1. periclase (MgO), (Li_Mg + Na_Mg) complex, charge 0, spin 1, about C2v symmetry, nucleus: Mg with 6 O at 2.07 to 2.15 Å, 2.15 Å from the atom with the most spin, mean of 4 alike: HSE (remark: HSE06, which gave the structure, may spread the hole too far; the isotropic part lacks core polarization) isotropic ²⁵Mg hyperfine coupling a 1.13 MHz, axial ²⁵Mg hyperfine coupling b (A∥ = a + 2b) -0.10 MHz
2. 4H-SiC in P6₃mc, (Mg_Si + O_C) complex, 4H polytype, charge +1, spin 1/2, on the hexagonal site of C and the quasi-cubic site of Si, about C1 symmetry, nucleus: Mg with 3 C at 2.05 to 2.16 Å and 1 O at 2.09 Å, part of the defect, 2.16 Å from the atom with the most spin: HSE (remark: the isotropic part lacks core polarization) isotropic ²⁵Mg hyperfine coupling a 7.45 MHz, axial ²⁵Mg hyperfine coupling b (A∥ = a + 2b) -3.58 MHz
3. bixbyite In2O3 in Ia-3, Mg on In's site next to Mo on In's site, charge +1, spin 1/2, on the In site with 6 O at a mean 2.18 Å and the In site with 6 O at a mean 2.19 Å, about C1 symmetry, nucleus: Mg with 5 O at 2.04 to 2.18 Å, part of the defect, 3.45 Å from the atom with the most spin: PBEsol on HSE06 geometries (remark: the isotropic part lacks core polarization) isotropic ²⁵Mg hyperfine coupling a -0.20 MHz, axial ²⁵Mg hyperfine coupling b (A∥ = a + 2b) -0.10 MHz
4. wurtzite GaN in P6₃mc, (In_Ga + Mg_Ga) complex, charge 0, spin 1/2, about C1 symmetry, nucleus: Mg with 4 N at 2.03 to 2.05 Å, part of the defect, 2.05 Å from the atom with the most spin: r²SCAN on HSE06 geometries (remark: may not be the lowest state of this charge; the cell is far too small for this state; sensitive to the k-mesh; the isotropic part lacks core polarization) isotropic ²⁵Mg hyperfine coupling a 1.50 MHz, axial ²⁵Mg hyperfine coupling b (A∥ = a + 2b) -0.17 MHz
5. zincblende GaP, (Mg_Ga + V_P) complex, charge -3, spin 1/2, about Cs symmetry, nucleus: Mg with 3 P at 2.59 to 2.64 Å and 3 Ga at 2.80 to 2.95 Å, part of the defect, 2.94 Å from the atom with the most spin: r²SCAN on HSE06 geometries (remark: the isotropic part lacks core polarization) isotropic ²⁵Mg hyperfine coupling a 1.36 MHz, axial ²⁵Mg hyperfine coupling b (A∥ = a + 2b) -0.68 MHz
6. ordered Hf₀.₅Zr₀.₅O₂ in Pc, (C_O + Mg_Hf) complex, polar orthorhombic phase, Hf and Zr in alternate (001) planes, charge +1, spin 1/2, on the O site with 2 Hf and 1 Zr at a mean 2.11 Å, about C1 symmetry, nucleus: Mg with 6 O at 1.95 to 2.31 Å and 1 C at 2.23 Å, part of the defect, 2.23 Å from the atom with the most spin: HSE (remark: this charge is never the stable one; the isotropic part lacks core polarization) isotropic ²⁵Mg hyperfine coupling a 1.12 MHz, axial ²⁵Mg hyperfine coupling b (A∥ = a + 2b) -0.63 MHz
7. BN in F-43m, Mg on B's site next to Mg on B's site, charge -1, spin 1/2, about C2v symmetry, nucleus: Mg with 4 N at 1.82 to 1.86 Å, part of the defect, 1.86 Å from the atom with the most spin, mean of 2 alike: r²SCAN on HSE06 geometries (remark: the isotropic part lacks core polarization) isotropic ²⁵Mg hyperfine coupling a 4.93 MHz, axial ²⁵Mg hyperfine coupling b (A∥ = a + 2b) -1.84 MHz
8. wurtzite AlN in P6₃mc, (Mg_Al + Sc_Al) complex, charge 0, spin 1/2, about Cs symmetry, nucleus: Mg with 4 N at 1.99 to 2.21 Å, part of the defect, 2.21 Å from the atom with the most spin: r²SCAN on HSE06 geometries (remark: the isotropic part lacks core polarization) isotropic ²⁵Mg hyperfine coupling a 7.00 MHz, axial ²⁵Mg hyperfine coupling b (A∥ = a + 2b) -1.47 MHz
9. beta-Si₃N₄, (Mg_Si + Oᵢ) complex, charge -1, spin 1/2, about Cs symmetry, nucleus: Mg with 4 N at 1.91 to 2.22 Å and 1 O at 2.25 Å, part of the defect, 2.25 Å from the atom with the most spin: PBEsol on HSE06 geometries (remark: the isotropic part lacks core polarization) isotropic ²⁵Mg hyperfine coupling a 1.33 MHz, axial ²⁵Mg hyperfine coupling b (A∥ = a + 2b) -0.30 MHz
10. alpha-quartz SiO2 in P3221, Mg on Si's site next to interstitial K, charge 0, spin 1/2, about C1 symmetry, nucleus: Mg with 4 O at 1.82 to 2.03 Å, part of the defect, 1.88 Å from the atom with the most spin: DD-PBE0 on HSE06 geometries (remark: HSE06, which gave the structure, may spread the hole too far; the isotropic part lacks core polarization) isotropic ²⁵Mg hyperfine coupling a 4.45 MHz, axial ²⁵Mg hyperfine coupling b (A∥ = a + 2b) -0.26 MHz
11. sapphire (Al₂O₃), (Mg_Al + Mg_Al) complex, charge -1, spin 1/2, about C1 symmetry, nucleus: Mg with 6 O at 1.95 to 2.06 Å, part of the defect, 2.02 Å from the atom with the most spin: DD-PBE0 on HSE06 geometries (remark: the isotropic part lacks core polarization) isotropic ²⁵Mg hyperfine coupling a 1.89 MHz, axial ²⁵Mg hyperfine coupling b (A∥ = a + 2b) -0.38 MHz
12. monoclinic HfO2 in P21/c, Mg on Hf's site next to interstitial Cu, charge +2, spin 1/2, about C1 symmetry, nucleus: Mg with 7 O at 2.02 to 2.44 Å and 1 Cu at 2.49 Å, part of the defect, 2.15 Å from the atom with the most spin: PBEsol on HSE06 geometries (remark: the isotropic part lacks core polarization) isotropic ²⁵Mg hyperfine coupling a 1.87 MHz, axial ²⁵Mg hyperfine coupling b (A∥ = a + 2b) -0.24 MHz